First-principles data

Compound	Space group	Method	Result
MnBaPF	P4/nmm	r²SCAN	2p orbital population per F atom (occupied states) 5.7; DOS-weighted average of E − E$_{VBM}$ over occupied F 2p states -5.67 eV
SnP$_{2}$O$_{7}$	P$\bar{1}$	r²SCAN	hole effective mass at 13° from the b axis 4.7 mₑ; hole effective mass at 13 degrees from the direction perpendicular to the bc plane 11 mₑ; effective mass of holes at 6° to the ab-plane normal 17 mₑ
Sn$_{3}$Te$_{4}$	R$\bar{3}$m	r2SCAN+rVV10	stiffness coefficient c$_{11}$ 53.8 GPa; stiffness coefficient c$_{12}$ 30.1 GPa; stiffness coefficient c$_{13}$ 23.2 GPa; stiffness coefficient c$_{33}$ 38.0 GPa; stiffness coefficient c$_{44}$ 8.8 GPa; stiffness coefficient c$_{14}$ -2.1 GPa
Li2Sc2PdPtAl2	P-4m2	r²SCAN	L* value 74; CIELAB red-green coordinate a* 7; colour coordinate b* -3; CIELAB chroma C* 8
Pu$_{2}$BaCs$_{2}$O$_{7}$	I4/mmm	r2SCAN+U	heat of formation -2.8 eV atom⁻¹
Cu$_{3}$Pd$_{4}$Fe	C2/m	r²SCAN	bare plasma frequency ω$_{pl}$ 5.75 eV; Fermi velocity v$_{F}$ (rms) 6.23 ×10⁵ m/s; ρ$_{0λ}$ product 10.6 ×10⁻¹⁶ Ω m²; minimum unscreened plasma frequency 5.16 eV; highest plasma frequency ω$_{p}$ in any direction 6.54 eV; resistivity–mean free path product along the best axis 7.23 ×10⁻¹⁶ Ω m²
Co2HfSi	Fm-3m	r²SCAN	net magnetic moment μ 0.5 μB/atom
K3YAc2O6	C2/m	r²SCAN	computed lowest direct energy gap with spin–orbit effects 3.77 eV